Simulation summary

Compound  Symmetry  System  Method  Remark  Result  experiment
amorphous In-Ga-Zn-O (In:Ga:Zn = 1:3:6)  -  In atom (bonded to 6 O; 2.67 Å from the defect) at an O vacancy holding two H (charge +2; as one H on metal and a hydroxyl; the missing O was bonded to 2 Ga and 1 Zn; nearest metals Ga at 1.8 Å, Ga at 1.9 Å, Zn at 2.6 Å, Zn at 3.2 Å and Ga at 3.4 Å)  HSE06 on r2SCAN geometries  such values missed their lab check, which had only other elements; a learned potential made the glass  quadrupole coupling C_Q of ¹¹⁵In -255 MHz  -
zinc-blende Si0.5Ge0.5  -  O_i–V_Ge complex, ordered alloy, total magnetic moment 1 μB for q = -1 and 0 μB for q = -2  HISS  the same atoms are lower as another defect  mass-weighted displacement ΔQ between the charge states (-1/-2) 2.41 amu^½ Å; largest displacement of an atom between the charge states (-1/-2) 0.14 Å  -
m-hafnium dioxide  -  Cu_i–Sr_Hf complex, charge +2, spin 1/2, about C1 symmetry, nucleus: O with 1 O at 2.09 Å and 4 Hf at 2.15 to 2.45 Å, 2.09 Å from the atom with the most spin  r2SCAN on HSE06 geometries  -  quadrupole coupling eQVzz/h of ¹⁷O -5.67 MHz; net spin on the atom (in its Voronoi cell) 0.389 electrons  -
gas-phase reaction Ru(C2H5)Cp(CO)2 + SiF(OH)(OSiH3)2 → Ru(OSiF(OSiH3)2)Cp(CO)2 + C2H6  -  second reactant: a molecular model of a silanol beside a fluoride; surface modeled: silica  transition-state theory with Eckart tunneling on PW6B95-D3(BJ)//ωB97X-D3(BJ)  not checked against measurements; one step's saddle wasn't found in DFT  log10 of the rate constant in cm³ molecule⁻¹ s⁻¹ (100 °C, high-pressure limit) -33.3; log10 of the rate constant in cm³ molecule⁻¹ s⁻¹ (200 °C, high-pressure limit) -30.0; log10 of the rate constant in cm³ molecule⁻¹ s⁻¹ (300 °C, high-pressure limit) -27.7; log10 of the rate constant in cm³ molecule⁻¹ s⁻¹ (400 °C, high-pressure limit) -26.1  -
ordered Mg0.125Zn0.875Se  F-43m  point defect Bi_Mg, alloy with an ordered atomic arrangement  DD-RSH-CAM  -  emission width at 300 K (hole capture at charge 0) 0.42 eV  -
α-aluminium oxide  -  Zr_Al–N_O complex, charge -1, spin 1/2, about C1 symmetry, nucleus: Zr with 1 N at 2.06 Å and 5 O at 2.07 to 2.22 Å, part of the defect and with the most spin  PBEsol on HSE06 geometries  not checked against measurements; the sign means little, as η is near 1  quadrupole coupling eQVzz/h of ⁹¹Zr -21.3 MHz  -
oxygen vacancy with added hydrogen near the interface between HfO2 and (001) silicon  -  a-HfO2, 6.5 Å from interface 1 = upper Si(001) surface in contact with HfO2  r2SCAN  one site in one model; one charge is only metastable; the passivant doesn't stay bonded at the defect; its depth differs with its charge; the same calculation in HSE06 missed its lab check  transition level above valence band of Si (+2/+1) -1.27 eV  -
β-phase Si3N4 (0001) surface with areal densities of 6.0 NH2/nm² and 6.0 NH/nm²  -  band of the symmetric Si-N stretch of NH bonded to two Si (mixed with the skeletal bend at Si bonded to C, N and two O; antisymmetric Si-O stretch of O bonded to C and Si; the higher in wavenumber of 2 such; one mode per cell) at the reacting site after the step N-H* + Si(nPr)(OMe)3 → N-Si(nPr)(OMe)2* + MeOH, lateral cell size 1.5 nm²  PBEsol  such values missed their lab check in r2SCAN+rVV10; the product may have lower forms  harmonic wavenumber 794 cm-1  -
indium gallium oxide (amorphous, 1 In per 2 Ga)  -  O atom (bonded to 3 Ga; to 4 Ga without the defect; 2.91 Å from the defect) at interstitial H (charge -1; as a hydroxyl; nearest metals Ga at 2.4 Å, In at 2.6 Å, Ga at 2.7 Å, Ga at 2.8 Å and Ga at 3.1 Å)  r2SCAN  such values missed their lab check; a learned potential made the glass; metals trap two of the electrons, and in HSE06 such forms are almost never as stable as charge +1; includes a lasting rearrangement of the glass  quadrupole coupling C_Q of ¹⁷O 4.77 MHz; field-gradient asymmetry η 0.31  -
4H-silicon carbide  -  Ga_Si–Be_Si complex, 4H host, defect of charge -1 at the Si site having 4 C atoms between 1.89 and 1.90 Å away  r2SCAN  the ground state's spin is unsure  Bader charge of C (one atom 3.3 Å from the defect's centre) -2.46 e; Bader charge of Si (mean over 2 atoms 3.4 Å from the defect's centre) 2.77 e; Bader charge of C (one atom 3.4 Å from the defect's centre) -2.34 e; Bader charge of Si (mean over 2 atoms 4.0 Å from the defect's centre) 2.76 e  -
the reaction Al(N(CH3)2)2Cl* → Al(N(CH3)2)Cl* + N(CH3)2* on Al/Cu-terminated η2-CuAl(001) (axes b < c < a)  -  -  r2SCAN+rVV10//rev-vdW-DF2  this method puts whole depositions too far uphill  reaction energy (each species adsorbed separately) 0.50 eV  -
glassy Ga2O3  -  O atom (of a hydroxyl; neighbours Ga at 1.98 Å (which has 5 O), Ga at 2.01 Å (5 O); H at 0.970 Å; 0.97 Å from the defect) at interstitial H (charge -1; as a hydroxyl; nearest metals Ga at 2.4 Å, Ga at 2.5 Å, Ga at 2.8 Å, Ga at 3.0 Å and Ga at 3.0 Å)  HSE06 on r2SCAN geometries  such values missed their lab check; a learned potential made the glass; metals trap two of the electrons; includes a lasting rearrangement of the glass; the sign means little, as η is near 1  quadrupole coupling C_Q of ¹⁷O 6.99 MHz; field-gradient asymmetry η 0.85  -
Al substituting for Si at the coincidence interface of C54 TiSi2(001) with Ta-terminated WC-type TaN(0001)  -  energetically most stable site, solute density 1 per 1.38 nm², commensurate at 7:19 surface cells, rotated through 4.2°, TaN lattice strained by -1.2% and -1.8%, axes labelled so a < b < c  r2SCAN  an idealized interface, with no sites tried inside the TaN; the host has moments that may be an artifact  shortest Al-Si distance from the solute 2.52 Å; shortest Al-Ti distance from the solute 2.61 Å; shortest Al-Ta distance from the solute 2.63 Å; Bader charge of the Al solute 0.86 e; Voronoi volume of the Al solute 15.9 Å³  -
gallium(III) arsenide (GaAs)  F-43m  Ti_Ga substitutional defect at a 30° Shockley partial with As core, Burgers vector 1/6⟨112⟩, line along ⟨110⟩, glide plane (111), core structure: glide set, with its core atoms paired along the line, one defect per 16.0 Å of line  HSE06 on r2SCAN geometries  the same calculation in r2SCAN missed its lab check in Si  binding energy to the dislocation (positive if they attract, charge 0) 0.43 eV  -
hydroxylated α-cristobalite SiO2(101) (single silanols, 4.9 OH/nm²)  -  reaction Ta-O-H* + LaCp3 → Ta-O-La(C5H5)2* + CpH (next cycle's ligand exchange; following O-H* + TaCl5 → O-TaCl4* + HCl and then O-TaCl4* + H2O → O-TaCl3(OH)* + HCl and then O-TaCl3(OH)* + H2O → O-TaCl2(OH)2* + HCl and then O-TaCl2(OH)2* + H2O → O-TaCl(OH)3* + HCl and then O-TaCl(OH)3* + H2O → O-Ta(OH)4* + HCl; the grafted Ta is bonded to one O and one OH of the surface), periodic cell with a 1.63 nm² cross section  r2SCAN+rVV10  -  length of the new La-O bond in the product 2.37 Å  -
cuprite (dicopper oxide)  -  Cl_O–Cl_O complex, charge -2, atom: Cu with 1 O at 2.09 Å and 6 Cu at 2.41 to 2.69 Å, bonded to the defect's own Cu  HSE06 ΔSCF on r2SCAN geometries  such values missed their lab check, which had only other elements  core-level Cu 2p binding-energy shift (relative to the perfect crystal) -1.20 eV  -
intergranular diffusion of germanium along the Σ5(310)[001] symmetrical tilt boundary of bcc molybdenum  -  -  PBEsol  the same calculation in r2SCAN missed its lab check  segregation energy from its most stable site in bulk Mo (negative if bound) -0.54 eV  -
P_Co at the Σ3 (112)[1-10] STGB in fluorite-structured CoSi2  -  solute at its minimum-energy site, area per solute 1.04 nm²  r2SCAN  -  shortest P-Co distance from the solute 2.23 Å; shortest P-Si distance from the solute 2.36 Å; Bader charge of the P solute -1.51 e; Voronoi volume of the P solute 12.2 Å³  -
atomic H adsorbed on Al/Ni-terminated NiAl(110) precovered with 7.5 CH3 per nm²  -  simulation cell of 0.94 nm² in the surface plane  rev-vdW-DF2  the layer rearranges into a lower form than its reference  shortest bond from adsorbate H to surface Ni 1.70 Å; shortest bond from adsorbate H to surface Al 2.00 Å  -
tantalum hemicarbide (Ta2C)  P-3m1  oxygen trapped by the tantalum vacancy, O in V_Ta (5 Ta, 1 C nearby), displaced host C, solution energy with vacancy formation, μ_O from O2(g), μ_Ta = elemental Ta  r2SCAN+rVV10 on rescaled r2SCAN geometries  not checked against measurements  solution energy (without zero-point energy) 1.72 eV; solution energy (with zero-point energy from r2SCAN) 1.75 eV  -
atomic Cl adsorbed on Al/Co-terminated CoAl(110) precovered with 5.5 P per nm²  -  0.91 nm² cell  RPBE//rev-vdW-DF2  the same calculation in rev-vdW-DF2 missed its lab check on clean surfaces; may include the slab's own magnetism  adsorption energy (negative if bound) -2.19 eV; change in adsorption energy from the clean surface (positive if weaker) 1.04 eV  -
nickel monosilicide (NiSi)  Pnma  F randomly substituted for Si, 3.1 defects per 100 lattice sites, i.e. 6% of the Si sublattice  r2SCAN on PBEsol geometries  a cell changed shape, which a film might not allow  rough share of the projected density of states at the Fermi level (on Ni) 82 %; rough share of the projected density of states at the Fermi level (on Si) 17 %; rough share of the projected density of states at the Fermi level (on F) 2 %  -
platinum (Pt)  Fm-3m  (701) facet, stepped surface with (100) terraces, unreconstructed  PBEsol  not checked against measurements  surface energy 2.29 J/m2  Pt (Fm-3m): mean surface energy = 2.28 J/m² (at the melting point)
indium gallium oxide (amorphous, 1 In per 5 Ga)  -  O atom (bonded to 1 In and 1 Ga at 1.79 to 2.06 Å), pristine, quenched model 4  LAK on r2SCAN geometries  such values missed their lab check; a learned potential made the glass  quadrupole coupling C_Q of ¹⁷O 5.16 MHz  -